Calculated properties

crystal & system & method & shortest C-Ru bond length between adsorbate and surface [angstrom] \\
\hline
phenol adsorbed on bare Ru(0001) & coverage 0.99 per nm², intact & rev-vdW-DF2 & 2.17 \\